compound & symmetry & case & theory & remark & result \\
\hline
Ti3MoRu4 & P4/mmm & - & HISS & - & D(E) averaged from about 0.2 eV below to about 0.2 eV above E_F 0.302 states/eV per atom \\
Ti₂PtSi₂ & Immm, #71 & - & TM & - & cell volume per atom 14.8 Å³ per atom \\
Ni₂PdCu₃P₆ & R-3, #148 & - & PBEsol & - & bulk elastic modulus 144 GPa \\
Y₂ZrScP₂ & Immm, #71 & +0.8% (001) biaxial strain & HSE06 & without LO-TO splitting & maximum zone-center phonon frequency (no LO-TO splitting) 263 cm^-1 \\
Ga₅P₂As₂Sb & I-4m2, #119 & - & r²SCAN & - & calculated bandgap energy 0.88 eV \\
CoSe & P63/mmc & - & PBEsol & - & bulk elastic modulus 157 GPa \\
Sn₂PbSi₅ & Cmm2, #35 & constrained to the Sn₂GeSi₅ lattice & r²SCAN & - & calculated bandgap energy 0.00 eV \\
palladium tetrafluoride (PdF₄) & Fdd2, #43 & +2.4% (001) biaxial strain & r2SCAN+D3(BJ)-ATM & doubtful & static dielectric constant 5.1 \\
SrH₂PbO₂Cl₂ & Cm, #8 & - & MACE-MPA-0+D3(BJ) (machine-learned potential) & - & enthalpy of formation -1.86 eV per atom \\
LaSc₂In & P4/mmm, #123 & - & r²SCAN & - & bulk elastic modulus 45 GPa \\
Mg2AsSbO6 & R-3 & - & r²SCAN & - & enthalpy of formation -1.88 eV per atom \\
AlBNP & Pmc2₁, #26 & +3% biaxial strain in (100), no Poisson relaxation & r²SCAN & - & E_strained − E_unstrained 25.58 meV/atom; direction-averaged in-plane stress σ_ip (positive for tension) 11.21 GPa \\
BeCd3S4 & I-42m & - & PBEsol & doubtful & lattice thermal conductivity κ_L along c at room temperature 6.559 W/m-K \\
HfZr₂S₃Se₃ & P3m1, #156 & constrained to the TiZr₂S₃Se₃ lattice & LDA & - & calculated lowest direct bandgap 1.097 eV \\
TiNi₂ & Fd-3m, #227 & -0.8% [001] uniaxial strain & PET-OMAD-S (machine-learned potential) & without LO-TO splitting & maximum zone-center phonon frequency (no LO-TO splitting) 419 cm^-1 \\
RbNa₂SbO₄ & I-42m, #121 & +3% biaxial strain in (001), no Poisson relaxation & HISS & - & calculated lowest direct bandgap 5.220 eV \\
Cs₆OTe₂ & Fm-3m, #225 & - & PBEsol & - & enthalpy of formation -1.09 eV per atom \\
VW₃ & Immm, #71 & - & r²SCAN & - & bulk resistivity at room temperature 4.4 μΩ·cm \\
Li2RhO2F & P-3m1 & - & SOGGA11 & - & static dielectric constant 35.3 \\
MgZn₂AsClI₂ & Pm, #6 & - & LDA & - & calculated bandgap energy 1.45 eV \\
Ta6Cd3Ag & Amm2 & - & PET-OMAD-S (machine-learned potential) & - & enthalpy of formation 0.13 eV per atom \\
Ti₂TaW₅ & C2/m, #12 & +4.5% biaxial strain in (001), no Poisson relaxation & PET-OMAD-S (machine-learned potential) & - & lowest optical phonon frequency at Γ (imaginary shown as negative) 104.5 cm^-1 \\
Rb₂P₃N₃ & Fmmm, #69 & - & PBEsol & - & enthalpy of formation 0.11 eV per atom \\
PdAu₂ & C2/m, #12 & - & r2SCAN+SOC & - & D(E) averaged from about 0.2 eV below to about 0.2 eV above E_F 0.337 states/eV per atom \\